With ωB97M-V//ωB97X-D3(BJ), we obtain for the ZnH⁻ + Cl dissociation channel of electron attachment to an isolated ZnHCl molecule (remark: not checked against measurements) a thermodynamic threshold (T = 0 K) of 3.82 eV.
With ωB97M-V//ωB97X-D3(BJ), we obtain for the gas-phase dissociative ionization e⁻ + AsO → As + O⁺ + 2 e⁻ (remark: not checked against measurements) a thermodynamic threshold (T = 0 K) of 18.64 eV.
With B2GP-PLYP-D3(BJ)//ωB97X-D3(BJ), we obtain for the gas-phase dissociative electron attachment e⁻ + SiMeF → SiF + CH3⁻ (remark: not checked against measurements) a thermodynamic threshold (T = 0 K) of 3.17 eV.
Calculations on the gas-phase dissociative electron attachment e⁻ + SbH(NHMe)2 → SbH(NHMe)⁻ + NHMe with B2GP-PLYP-D3(BJ)//ωB97X-D3(BJ) (remark: not checked against measurements) yield a thermodynamic threshold (T = 0 K) of 1.41 eV.